Simulation summary

amorphous-phase ZrSiO₄, one He atom, most favorable site in one cell, center to nearest glass atom 2.56 Å before insertion, shortest contact after insertion 2.63 Å for He–O, no thermal motion by r²SCAN+rVV10 (remark: a learned potential made the glass) => helium partial charge from Bader analysis -0.02 e, greatest distance moved by any atom of the glass 0.09 angstrom, glass strain energy 0.01 eV
normal-density SiO₂ continuous random network generated by bond switching, one He atom, most favorable site in one cell, center to nearest glass atom 3.07 Å before insertion, shortest contact after insertion 3.08 Å for He–O, no thermal motion by r²SCAN+rVV10 (remark: the glass is a bond-switching model) => helium partial charge from Bader analysis -0.01 e, greatest distance moved by any atom of the glass 0.02 angstrom, glass strain energy 0.00 eV
organosilicate glass (SiCOH) with CH3/Si = 2/3 (Si₂₇C₁₈O₄₅H₅₄ model), one He atom, most favorable site in one cell, center to nearest glass atom 2.76 Å before insertion, shortest contact after insertion 2.78 Å for He–H, no thermal motion by r²SCAN+rVV10 (remark: the glass is a bond-switching model) => helium partial charge from Bader analysis -0.01 e, greatest distance moved by any atom of the glass 0.03 angstrom, glass strain energy 0.00 eV
amorphous-phase ZrO₂, one He atom, at the transition state in the bottleneck of one simulation cell, within a ring of 4 Zr and 4 O, centered 0.52 Å from the nearest atom of the unperturbed glass, shortest contact He···O 2.23 Å by r²SCAN+rVV10 (remark: a learned potential made the glass; bonds of the glass change) => helium partial charge from Bader analysis -0.04 e, greatest distance moved by any atom of the glass 1.71 angstrom, glass strain energy 1.30 eV
amorphous-phase AlN, one He atom, most favorable site in one cell, center to nearest glass atom 2.28 Å before insertion, shortest contact after insertion 2.32 Å for He–Al, no thermal motion by r²SCAN+rVV10 (remark: a learned potential made the glass) => helium partial charge from Bader analysis -0.06 e, greatest distance moved by any atom of the glass 0.08 angstrom, glass strain energy 0.03 eV
hydrogenated amorphous silicon nitride (a-SiN:H, 20 at.% H, Si₄₄N₆₂H₂₆ supercell), one He atom, TS structure at one cell's bottleneck, ring: 6 Si and 6 N, center to nearest atom of undisturbed glass: 1.65 Å, shortest contact: He–H 1.76 Å by r²SCAN+rVV10 (remark: the glass is a bond-switching model) => helium partial charge from Bader analysis -0.04 e, greatest distance moved by any atom of the glass 0.33 angstrom, glass strain energy 0.24 eV
hydrogenated amorphous silicon carbide (a-SiC:H, 42 at.% H, Si₄₀C₄₄H₆₀ cell), one He atom, most favorable site in one cell, center to nearest glass atom 2.12 Å before insertion, shortest contact after insertion 2.13 Å for He–H, no thermal motion by r²SCAN+rVV10 (remark: the glass is a bond-switching model) => helium partial charge from Bader analysis -0.02 e, greatest distance moved by any atom of the glass 0.06 angstrom, glass strain energy 0.00 eV
amorphous-phase Ga₂O₃, one He atom, most favorable site in one cell, center to nearest glass atom 2.3 Å before insertion, shortest contact after insertion 2.38 Å for He–O, no thermal motion by r²SCAN+rVV10 (remark: a learned potential made the glass) => helium partial charge from Bader analysis -0.03 e, greatest distance moved by any atom of the glass 0.11 angstrom, glass strain energy 0.03 eV